Computed values

the gas-phase dissociative electron attachment e⁻ + EtOH → OEt + H⁻ (parent molecule: ethanol) was studied in ωB97M-V//ωB97X-D3(BJ) (remark: not checked against measurements; a structure keeps a stray imaginary mode), where its thermochemical threshold energy at 0 K equals 3.56 eV.
Within r2SCAN-D4//ωB97X-D3(BJ), the gas-phase dissociative ionization e⁻ + AlBr3(SMe2) → AlBr2(SMe2) + Br⁺ + 2 e⁻ (remark: not checked against measurements) is found to have a thermochemical threshold energy at 0 K of 16.22 eV.
the gas-phase ion-pair formation e⁻ + MnMe(CO)4 → Mn(CO)4⁺ + CH3⁻ + e⁻ was studied in ωB97M-V//ωB97X-D3(BJ) (remark: not checked against measurements; far from the other functionals; a ground state's spin is unsure), where its thermochemical threshold energy at 0 K equals 8.75 eV.
Within PBE0-D3(BJ)//ωB97X-D3(BJ), the gas-phase dissociative electron attachment e⁻ + Si(O)HMe → Si(O)Me⁻ + H (remark: not checked against measurements) is found to have a thermochemical threshold energy at 0 K of 1.66 eV.
the electron-attachment-induced cleavage of vapor-phase SiFClI2 into neutral SiFI2 and the atomic chlorine anion was studied in PBE0-D3(BJ)//ωB97X-D3(BJ) (remark: not checked against measurements), where its thermochemical threshold energy at 0 K equals 0.90 eV.
Within ωB97M-V//ωB97X-D3(BJ), the process AlH2(SH)(g) + e⁻ → AlH(SH)(g) + H⁺(g) + 2e⁻ (remark: not checked against measurements) is found to have a thermochemical threshold energy at 0 K of 17.07 eV.
Within PBE0-D3(BJ)//ωB97X-D3(BJ), the gas-phase dissociative ionization e⁻ + InMe2(nBu) → InMe(nBu)⁺ + CH3 + 2 e⁻ (remark: not checked against measurements) is found to have a thermochemical threshold energy at 0 K of 8.12 eV.
Within r2SCAN-D4//ωB97X-D3(BJ), the gas-phase dissociative ionization e⁻ + MnBr2 → MnBr⁺ + Br + 2 e⁻ (remark: not checked against measurements) is found to have a thermochemical threshold energy at 0 K of 11.75 eV.
the gas-phase dissociative electron attachment e⁻ + Si(OMe)3(StBu) → Si(OMe)3 + StBu⁻ was studied in ωB97M-V//ωB97X-D3(BJ) (remark: not checked against measurements), where its thermochemical threshold energy at 0 K equals 2.11 eV.
the gas-phase dissociative electron attachment e⁻ + W(OMe) → W⁻ + OCH3 was studied in CCSD(T)//ωB97X-D3(BJ) (remark: not checked against measurements; includes a large, rough spin-orbit shift; a ground state's spin is unsure), where its thermochemical threshold energy at 0 K equals 2.95 eV.
the gas-phase dissociative ionization e⁻ + TiF4(NMe3) → TiF3(NMe3)⁺ + F + 2 e⁻ was studied in B2GP-PLYP-D3(BJ)//ωB97X-D3(BJ) (remark: not checked against measurements), where its thermochemical threshold energy at 0 K equals 12.00 eV.
the gas-phase dissociative electron attachment e⁻ + Se(SiH3)2 → Se(SiH3) + SiH3⁻ was studied in CCSD(T)//ωB97X-D3(BJ) (remark: not checked against measurements), where its thermochemical threshold energy at 0 K equals 1.87 eV.
electron-impact ion-pair formation from gas-phase V(SH)3 yielding V(SH)2⁺ and SH⁻ was studied in ωB97M-V//ωB97X-D3(BJ) (remark: not checked against measurements), where its thermochemical threshold energy at 0 K equals 8.57 eV.
the gas-phase ion-pair formation e⁻ + PH2(NHtBu) → PH(NHtBu)⁺ + H⁻ + e⁻ was studied in B2GP-PLYP-D3(BJ)//ωB97X-D3(BJ) (remark: not checked against measurements), where its thermochemical threshold energy at 0 K equals 9.16 eV.
Within r2SCAN-D4//ωB97X-D3(BJ), electron-impact ion-pair formation from gas-phase CH3CF=CH2 giving CH3CFCH⁺ and H⁻ (parent molecule: 2-fluoropropene) (remark: not checked against measurements) is found to have a thermochemical threshold energy at 0 K of 13.10 eV.
Within CCSD(T)//ωB97X-D3(BJ), the gas-phase dissociative ionization e⁻ + SeCl(NEtMe) → Se(NEtMe)⁺ + Cl + 2 e⁻ (remark: not checked against measurements) is found to have a thermochemical threshold energy at 0 K of 10.02 eV.
Within CCSD(T)//ωB97X-D3(BJ), the gas-phase ion-pair formation e⁻ + B(NMe2)2 → B(NMe2)⁺ + NMe2⁻ + e⁻ (remark: not checked against measurements) is found to have a thermochemical threshold energy at 0 K of 11.13 eV.
the gas-phase ion-pair formation e⁻ + GeMe2 → GeMe⁺ + CH3⁻ + e⁻ was studied in CCSD(T)//ωB97X-D3(BJ) (remark: not checked against measurements; a structure keeps a stray imaginary mode), where its thermochemical threshold energy at 0 K equals 9.69 eV.
Within CCSD(T)//ωB97X-D3(BJ), the gas-phase electron-impact dissociative ionization e + InCl2(NH2) → InCl2⁺ + NH2 + 2e (remark: not checked against measurements) is found to have a thermochemical threshold energy at 0 K of 11.10 eV.
the gas-phase ion-pair formation e⁻ + CuCp(PF3) → CuCp⁺ + PF3⁻ + e⁻ was studied in r2SCAN-D4//ωB97X-D3(BJ) (remark: not checked against measurements), where its thermochemical threshold energy at 0 K equals 9.90 eV.
the gas-phase ion-pair formation e⁻ + SiH3(OEt) → SiH2(OEt)⁺ + H⁻ + e⁻ was studied in ωB97M-V//ωB97X-D3(BJ) (remark: not checked against measurements), where its thermochemical threshold energy at 0 K equals 9.96 eV.
the gas-phase ion-pair formation e⁻ + GaH2(OEt) → GaH(OEt)⁺ + H⁻ + e⁻ was studied in r2SCAN-D4//ωB97X-D3(BJ) (remark: not checked against measurements), where its thermochemical threshold energy at 0 K equals 9.56 eV.
the gas-phase dissociative electron attachment e⁻ + Hdmap → (CH3)2NCH2CHCH3⁻ + OH (parent molecule: 1-dimethylamino-2-propanol) was studied in CCSD(T)//ωB97X-D3(BJ) (remark: not checked against measurements), where its thermochemical threshold energy at 0 K equals 4.02 eV.
the process SiOFBr(g) + e⁻ → SiFBr(g) + O⁺(g) + 2e⁻ was studied in B2GP-PLYP-D3(BJ)//ωB97X-D3(BJ) (remark: not checked against measurements), where its thermochemical threshold energy at 0 K equals 19.05 eV.